formula, symmetry, case, functional, result, experiment
LuMgAu₂Sn₂, "P4̄m2, No. 115", (100) slab, r2SCAN, WF 4.12 eV, -
Ta₃Si₂, "P4/mbm, No. 127", -, r2SCAN+rVV10, shear elastic modulus 133 GPa; elastic modulus (E) 334 GPa, -
W₅NiIr₄, "P4/m, No. 83", -, r2SCAN, ρ 19.95 g/cc; energy relative to competing phases 41 meV atom⁻¹; crystal binding energy relative to isolated atoms 7.51 eV per atom; DOS at the Fermi level 0.44 per eV per atom, -
LaY₃Rh₃PtSbTe₃, "R3m, No. 160", -, HSE06, computed bandgap 0.77 eV, -
HgZnS2, R3m, -, HSE06, computed minimum direct band gap 1.42 eV, -
Ag₃AuGa₄Te₈, "P4̄, No. 81", -, r2SCAN+rVV10, ΔEf -0.28 eV per atom, -
Ba₆PtGeBi, "P6̄, No. 174", -, r2SCAN, computed bandgap 0.00 eV, -
Sr₃NdO₄, "P2/c, No. 13", -, r2SCAN+rVV10, ΔEf -3.01 eV per atom, -
YTh4N5, R-3m, -, r2SCAN, bulk modulus 180 GPa, -
Cs2TlIBr2, P-3m1, (0001) surface, r2SCAN, surface energy γ 0.15 J m-2, -
Hg₄Fe₂In₃Cr₃O₁₆, "R3̄m, No. 166", -, r2SCAN+U, ΔEf -1.54 eV per atom, -
YGeO₂(AsO₄), "P2₁/m, No. 11", -, r2SCAN, ρ 4.96 g/cc; energy relative to competing phases 184 meV atom⁻¹; crystal binding energy relative to isolated atoms 5.27 eV per atom, -
FeSbO₃, "Cmc2₁, No. 36", (110) slab, r2SCAN+U, valence band maximum below the vacuum level 6.05 eV, -
KMg₂BiSe, "P2₁/c, No. 14", -, r2SCAN+rVV10, average volume per atom 30.3 Å3/atom, -
Pt2HfO6, P42/mnm, temperature: 300, r2SCAN, c-axis κ_lat at room temperature from first-principles Boltzmann transport (r²SCAN) 20.59 W/m·K, -
MnCrSe₂, "C2/m, No. 12", -, r2SCAN, ΔEf -0.78 eV per atom, -
Ti₂TaC₃, "P3̄m1, No. 164", -, r2SCAN, average volume per atom 10.5 Å3/atom, -
BeAl₂SiO₆, "I4₁/amd, No. 141", temperature: 300, Boltzmann equation in r2SCAN, "directionally averaged lattice thermal conductivity κL at room temperature from the r2SCAN phonon BTE 37.95 W/m·K; lattice thermal conductivity along the least conductive direction at room temperature (r2SCAN) 25.4 W/m·K; max-to-min anisotropy ratio of the phonon thermal conductivity at room temperature from r²SCAN BTE calculations 1.74; mean ratio of phonon line width to phonon frequency at room temperature (DFT-BTE, r2SCAN) 0.49 %; proportion of κL due to wave-like phonon tunnelling at room temperature (Boltzmann equation, r2SCAN) 2.89 %", -
Na₄LiAgAl₂F₁₂, "R3, No. 146", -, r2SCAN, ρ 3.56 g/cc; energy relative to competing phases 18 meV atom⁻¹; crystal binding energy relative to isolated atoms 4.54 eV per atom, -
La₄YbSi₃O₁₃, "P6₃, No. 173", -, r2SCAN, average volume per atom 13.8 Å3/atom, -
Li₂Te, "P6₃/mmc, No. 194", -, r2SCAN+rVV10, ρ 3.43 g/cc; energy relative to competing phases 111 meV atom⁻¹; crystal binding energy relative to isolated atoms 2.98 eV per atom, "Li2Te (Fm-3m): cohesive energy = 2.97 eV per atom (heats of formation); Li2Te (fluorite, Fm-3m): density = 3.39 g/cm³ (X-ray)"
BaSr₃Zn₄Sn₁₉, "R3c, No. 161", -, HSE06, computed bandgap 0.61 eV, -
In8Pb2Sn, P-3m1, -, r2SCAN, average volume per atom 27.4 Å3/atom, -
AlHf₄N₅, "P3m1, No. 156", -, "r2SCAN, from the optical spectrum", free-carrier plasma energy 4.56 eV, -